DFT results

Silver at an interstitial site in α-Al2O3 [R-3c] (charge 0, spin 1/2, about C3 symmetry, nucleus: O with 4 Al at 1.78 to 2.10 Å, 1.78 Å from the atom with the most spin, mean of 3 alike) was studied in HSE06 (remark: this charge is never the stable one), where its ¹⁷O A-tensor eigenvalue of smallest magnitude equals -30.2 MHz, its principal component of A(¹⁷O) with the second-largest magnitude equals -30.4 MHz, its ¹⁷O HFC principal value Aii (greatest in magnitude) equals -39.9 MHz and its core spin-polarisation contribution to A_iso(¹⁷O) equals 1.74 MHz.